MgPbS2(010) surface (#59), t_film = 8.5 Å
functional: HSE06@PBE
electron affinity: 2.97 eV